First-principles data

compound  symmetry  case  functional  remark  density of states within about 0.2 eV of the Fermi level [states/eV per atom]
ScZrCu4Ga2  P-6m2  -  DFT (LDA)  -  0.433
Ca2Ir2InSn3  Cm  (010) surface, 6.5 Å film  DFT-HSE06  doubtful  0.539
Pt4Si  P4/nmm  (100) surface, 3.9 Å film  DFT-PBEsol  doubtful  0.814
gold copper silicide (Au2Cu8Si)  C2/m, #12  (100) surface, film 12.7 angstroms in thickness  DFT-r2SCAN  -  0.272
calcium gold antimonide (Ca6AuSb2)  P-62m, #189  (10-10) surface, film 21.3 angstroms in thickness  r2SCAN+SOC  doubtful: the k-mesh, or the interpolation on it, may be too coarse  0.293
MoIrAl intermetallic  -  (001)-oriented film, thickness ≈ 11 Å, indexed as {10-10} in the underlying hexagonal cell, Cu substituted for the outermost Al  DFT-PBEsol  -  0.867
Pt2Ni3Al5 intermetallic  P2/m, #10  (110) surface, film 10.9 angstroms in thickness  DFT-r2SCAN  -  0.427
MoCoGe4  Pmc21  (110) surface, 9.5 Å film  DFT-r2SCAN  -  0.473